Formula  Space group  System  Method  Result
Ga2BN3  Imm2  -  PBEsol  min. optical phonon freq. at Γ (imag. as negative) 177.3 cm⁻¹
K5CuO2Te  P4/mmm  -  PBEsol  min. optical phonon freq. at Γ (imag. as negative) 69.12 cm⁻¹
TiPdSi  P-62m  -  MACE-MPA-0 (machine-learned potential)  min. optical phonon freq. at Γ (imag. as negative) 104.3 cm⁻¹
BeMg4Te5  I-4  -  PBEsol  min. optical phonon freq. at Γ (imag. as negative) 58.88 cm⁻¹; mean electronic dielectric constant ε∞ 6.035; static refractive index n(0) averaged over directions 2.457; refractive index difference ne − no 0.005
PbSnZnTe3  I4mm  -  PBEsol  min. optical phonon freq. at Γ (imag. as negative) -91.35 cm⁻¹
C4H6I2N2Zn  Cmcm  P = 8 GPa  r2SCAN+D3(BJ)  min. optical phonon freq. at Γ (imag. as negative) -314.5 cm⁻¹
Cu2PbSeTe2  Cmc2_1  -  SevenNet-0 (machine-learned potential)  min. optical phonon freq. at Γ (imag. as negative) 15.99 cm⁻¹
RbAsF4  C2  -  PBEsol  min. optical phonon freq. at Γ (imag. as negative) 62.07 cm⁻¹